{"compound": "GaAl2PSb2(100) surface", "space_group": "Imm2", "system": "10.5 Å thick film", "method": "N12-SX", "calculated smallest direct gap [eV]": 1.455}
{"compound": "Cd2Hg4Se3Te3", "space_group": "Cm", "system": "neutral vacant Hg site (next to 1 Se and 3 Te), 36-atom host supercell, chemical potentials taken from the elemental phases", "method": "DFT-LDA", "remark": "doubtful: it includes the strain energy of another functional's geometry", "formation energy [eV]": 2.36}
{"compound": "Al4CO4", "space_group": "Cmc21", "system": "(010) surface, 8.6 Å film", "method": "WC", "remark": "doubtful: it includes the strain energy of another functional's geometry", "γ_surf [J m-2]": 2.55}
{"compound": "Mg2Au2Ag", "space_group": "P4/mbm", "system": "In-for-Ag substitution, 1 out of 8", "method": "HISS", "near-Fermi-level density of states (DOS, window half-width ≈ 0.4 eV) [states/eV per atom]": 0.253}
{"compound": "Mg7Pd2Ag(11-20) surface", "space_group": "P3m1", "system": "6.9 Å thick film", "method": "HSE06 hybrid DFT", "remark": "doubtful: the cell's symmetry or starting geometry may have kept it from a lower structure", "WF [eV]": 3.80}
{"compound": "Li2TiF6", "space_group": "P-31m", "method": "DFT-LDA", "hole effective mass (harmonic mean over directions) [m_0]": 1.969, "GH [GPa]": 50.28, "E_Hill [GPa]": 125.1, "elastic stiffness c11 [GPa]": 128.7, "elastic stiffness c12 [GPa]": 41.43, "elastic stiffness c13 [GPa]": 61.11}
{"compound": "CaCdC4N4S4", "space_group": "C2", "method": "PBEsol+D3(BJ)", "cell volume per atom [Å³/atom]": 17.6}
{"compound": "Li2SO4", "space_group": "Cmcm", "system": "neutral Li-on-S antisite, 42-atom cell", "method": "GGA-PBEsol", "total magnetization of the cell [μ_B]": 5, "maximum atom-resolved spin moment [μ_B]": 1.222}
{"compound": "GeSiCSn(010) surface", "space_group": "Pmm2", "system": "9.4 Å thick film", "method": "HSE06 hybrid DFT", "remark": "doubtful: it includes the strain energy of another functional's geometry", "γ_surf [J m-2]": 1.26}
{"compound": "HgC4N2H4Br2", "space_group": "C2/m", "method": "HSE06+D3", "lattice parameter a [angstrom]": 12.50, "unit cell dimension b [angstrom]": 8.006, "c [angstrom]": 3.984}
{"compound": "Mg5Y", "space_group": "P4/mmm", "system": "(101) surface, 10.0 Å film", "method": "TM", "remark": "doubtful: it includes the strain energy of another functional's geometry", "γ_surf [J m-2]": 1.07}
{"compound": "tolovkite (IrSbS)", "method": "HSE06 hybrid DFT", "E_f [eV per atom]": -0.68}
{"compound": "V15Co", "space_group": "Cmmm", "system": "neutral vacant vanadium site (site 4 of 7), 32-atom host supercell, Co-rich regime", "method": "r2SCAN meta-GGA", "formation energy [eV]": 2.90}
{"compound": "YPd2ZnGa2(10-10) surface", "space_group": "P-3m1", "system": "11.0 Å thick film", "method": "r2SCAN meta-GGA", "near-Fermi-level density of states (DOS, window half-width ≈ 0.2 eV) [states/eV per atom]": 0.512}
{"compound": "ordered InAs0.75Sb0.25", "space_group": "Pmm2", "method": "HSE06 hybrid DFT", "calculated E_gap (HOMO-LUMO) [eV]": 0.178}
{"compound": "YRuIn5", "space_group": "P4/mmm", "system": "neutral vacant Y site, cell size N_atoms = 28", "method": "r2SCAN meta-GGA", "near-Fermi-level density of states (DOS, window half-width ≈ 0.4 eV) [states/eV per atom]": 0.469}